First-principles data

1. PbSi5Ge6 (P3m1), +1% uniaxial strain along [0001]: PBE lattice parameter along the a axis 4.022 Å, length of lattice vector c 20.33 Å, density 4.567 g/cm³, mean distance to the closest neighbouring atom 2.460 Å, minimum distance from Ge to its nearest neighbors 2.414 Å, longest Ge bond length in the first coordination shell 2.816 Å
2. Ir2B3 (C2/m), uniaxial [001] strain of +1.5%: PBE DOS near E_F (about ±0.2 eV) 0.315 states/eV per atom
3. Ti2WRu3 (Cmmm), uniaxial [100] strain of -1.5%: PBE lattice parameter along the a axis 4.339 Å, length of lattice vector b 13.27 Å, length of lattice vector c 3.068 Å, density 10.95 g/cm³, mean distance to the closest neighbouring atom 2.657 Å, minimum distance from Ti to its nearest neighbors 2.658 Å
4. LaRh3Ga2 (P6/mmm), +1% (0001) biaxial strain: PBEsol mean atomic volume 17 A^3/atom
5. Ba2SnTiO6 (P4/mmm), (110)-plane biaxial strain: +1%, cell clamped out of plane: PBE conduction-band effective mass 0.28 m0
6. MgSn5O6 (Cm), at 6 GPa: SCAN calculated smallest direct gap 0.841 eV
7. Ag2InAlSe4 (C2): PBE+D3(BJ) calculated bandgap 0.5 eV
8. ScGaN2 (R-3m), +1% biaxial strain in the (0001) plane: HSE06 calculated bandgap 2.7 eV